Calculated properties

| Crystal | System | Method | Remark | Result |
|---|---|---|---|---|
| C–O bond scission of adsorbed CO to C* and O* on Ir(100) | - | RPBE//rev-vdW-DF2 | not checked against measurements | ΔrE for separately adsorbed species 1.04 eV |
| vitreous As2Se3 | reaction As-As + H2 → As-H + H-As of one molecule with one As-As bond, at one 2.54 Å bond picked for a low product, with the attacked As bonded to 2 Se and 1 As, and the leaving As to 2 Se and 1 As at angles of 84° and 114° to the bond | r²SCAN on r²SCAN+rVV10 geometries | the same calculation in r2SCAN+rVV10 missed its lab check on reaction energies; a learned potential made the glass | ΔE_rxn (vs. free molecule + empty glass, negative = favourable) 0.21 eV |
| reaction HiPr-amd* → iPr-amd* + H* on Ni/Si-terminated NiSi(010) (axes b < a < c) | HiPr-amd: N,N'-diisopropylacetamidine, iPr-amd: N,N'-diisopropylacetamidinate | r²SCAN+rVV10//rev-vdW-DF2 | not checked against measurements | ΔrE for separately adsorbed species -0.47 eV |
| reaction Mo(cyclo[CCHCHCHCH])* → Mo* + cyclo[CCHCHCHCH]* on Mo/N-terminated β-Mo2N(001) | - | rev-vdW-DF2 | this method puts whole depositions too far uphill | ΔrE for separately adsorbed species 0.60 eV |
| CH2NH2* → CH2NH* + H* on the Al-terminated Ni2Al3(10-11) surface | - | r²SCAN+rVV10//rev-vdW-DF2 | not checked against measurements | ΔrE for separately adsorbed species -0.30 eV |
| the reaction Ni(C2H5)Cl* → Ni(C2H4)Cl* + H* on Al-terminated NiAl(100) | - | rev-vdW-DF2 | this method puts whole depositions too far uphill | ΔrE for separately adsorbed species -0.30 eV |
| (0001) surface of LaF3 | ligand transfer F* + SiF2Cl2 → Cl* + SiF3Cl, which hands Cl to a top La atom (originally bonded to 9 F), in-plane supercell area: 1.33 nm2 | RPBE//r²SCAN+rVV10 | not checked against measurements; other bonds change too | reaction energy at infinite separation of both reactants and products -0.41 eV; reaction energy from the separated reactants to the adsorbed products, before desorption -0.14 eV; energy to desorb the gaseous product -0.28 eV |
| H2O* → OH* + H* on Mo(110) precovered with 3.6 PF3/nm² | periodic surface cell of 1.12 square nanometres | RPBE//rev-vdW-DF2 | not checked against measurements | ΔrE for separately adsorbed species -1.15 eV |
| elementary step CH3CH* → CH3C* + H* on the Al/Cu-terminated η2-CuAl(001) surface, with cell axes ordered b < c < a | - | r²SCAN+rVV10//rev-vdW-DF2 | not checked against measurements | ΔrE for separately adsorbed species 0.48 eV |
| amorphous Si2N2O with 1.7 NH2, 3.4 OH and 3.4 NH per nm² | etch step (*NH)(*O)SiF2 + HF(g) + HF(g) → (*NH)SiF3 + *OH + HF(g) (HF breaking the Si-O back bond, with a second HF as the proton's relay; once the site has reacted with 1 HF), at the Si that starts bonded to F at 1.58, F at 1.60, O at 1.62 and N at 1.68 Å, whose 1.62 Å bond breaks, 1.18 nm² cell | r²SCAN+rVV10 | not checked against measurements; its edge-sharing tetrahedra may be unusually reactive; one patch of a glass that a learned potential made; one site of one small amorphous model; the surface is metastable, as it has a lower form | energy of reaction for infinitely separated reactants and products -0.43 eV; reaction energy from separated reactants to adsorbed products -1.16 eV |
| bare Co(0001) facet | reaction NMe2* + H* → HNMe2 (ligand's removal by adsorbed hydrogen; following HNMe2 → NMe2* + H*), 0.84 nm² simulation cell | RPBE//r²SCAN+rVV10 | not checked against measurements | energy of reaction to the separated products -0.13 eV; ΔE_rxn (adsorbed products, before desorption) -0.35 eV; desorption energy of the volatile product 0.23 eV |
| α-cristobalite SiO2(101) terminated by 4.9 non-geminal single silanol groups per nm² | reaction O-AlMe2* + O3 → O-AlMe(OOOMe)* (oxidant's insertion; following O-H* + AlMe3 → O-AlMe2* + CH4; the grafted Al is bonded to one O and one OH of the surface), 1.63 nm² simulation cell | rev-vdW-DF2//r²SCAN+rVV10 | not checked against measurements | reaction energy relative to the separated reactants -3.00 eV; reaction energy at the most stable site found, from separated reactants to product -3.46 eV |